First-principles data

r2SCAN+rVV10 predicts that Y6RuBr10 [P-1] has a formation energy of -1.8 eV per atom. r²SCAN gives RhPdCoS$_4$ [Imma, orthorhombic] a formation energy of -0.5 eV per atom. r²SCAN gives ordered W$_{0.2}$Mo$_{0.8}$ [C2/m, monoclinic] a formation energy of 0.0 eV per atom. r2SCAN+rVV10 gives U$_2$YK$_3$Se$_6$ [C2/m, monoclinic] a formation energy of -1.8 eV per atom. r2SCAN+rVV10 predicts that Ba4BiTe2Br [I4/mmm] has a formation energy of -1.9 eV per atom. r2SCAN+rVV10 predicts that KPd2Te3 [R-3m] has a formation energy of -0.6 eV per atom. r2SCAN+U predicts that VGdO$_3$ [Pc, monoclinic] has a formation energy of -3.0 eV per atom. r2SCAN+rVV10 gives NpLi$_3$Br$_8$ [C2/m, monoclinic] a formation energy of -1.5 eV per atom. r²SCAN predicts that AgCuZr$_6$ [I4/mmm, tetragonal] has a formation energy of 0.0 eV per atom. r2SCAN+rVV10 gives CeNaBrCl$_4$ [C2/m, monoclinic] a formation energy of -2.1 eV per atom. r2SCAN+rVV10 gives PuU$_2$K$_3$S$_6$ [C2/m, monoclinic] a formation energy of -1.9 eV per atom. r²SCAN predicts that InRh$_6$Mo [P4/mmm, tetragonal] has a formation energy of -0.3 eV per atom. r2SCAN+U predicts that Cu$_2$CrTi$_3$P$_6$O$_{24}$ [R3, rhombohedral] has a formation energy of -2.5 eV per atom. r²SCAN predicts that BaF$_4$ [R$\bar{3}$m, rhombohedral] has a formation energy of -2.5 eV per atom. r²SCAN gives Sr6CdHf(BO3)6 [R-3] a formation energy of -3.0 eV per atom. r²SCAN gives RhSrF$_6$ [R$\bar{3}$, rhombohedral] a formation energy of -2.7 eV per atom. r²SCAN predicts that GaCuPt$_6$ [P4/mmm, tetragonal] has a formation energy of -0.3 eV per atom. r²SCAN predicts that MgPa$_2$Ca$_3$P$_6$ [C2/m, monoclinic] has a formation energy of -1.3 eV per atom. r²SCAN gives TbH3 [Fm-3m] a formation energy of -0.6 eV per atom. r²SCAN gives Co2Ir [Pnma] a formation energy of 0.0 eV per atom. r²SCAN gives PtIrCa$_2$Ge$_4$ [Amm2, orthorhombic] a formation energy of -0.7 eV per atom. r²SCAN gives C14 Be$_2$Re a formation energy of -0.4 eV per atom. r²SCAN gives AuPdLa$_2$ [Pmc2$_1$, orthorhombic] a formation energy of -0.9 eV per atom. r2SCAN+rVV10 predicts that RuFeSb$_6$ [C2/m, monoclinic] has a formation energy of -0.1 eV per atom. r²SCAN predicts that Au$_6$AgY$_2$ [C2/m, monoclinic] has a formation energy of -0.6 eV per atom. r²SCAN gives Pt$_6$RhRu [C2/m, monoclinic] a formation energy of 0.0 eV per atom. r2SCAN+U predicts that WVLi$_2$O$_6$ [P1, triclinic] has a formation energy of -2.4 eV per atom. r²SCAN predicts that IrRhInO$_6$ [P$\bar{3}$1c, trigonal] has a formation energy of -1.1 eV per atom. r²SCAN gives NaEuC$_2$O$_6$ [Pmc2$_1$, orthorhombic] a formation energy of -2.1 eV per atom. r²SCAN predicts that SnRuCe [C2/m, monoclinic] has a formation energy of -0.7 eV per atom. r²SCAN predicts that RhCoTiSi [F$\bar{4}$3m, cubic] has a formation energy of -0.8 eV per atom. r2SCAN+U gives Ni$_3$Sr$_4$O$_9$ [P321, trigonal] a formation energy of -2.1 eV per atom.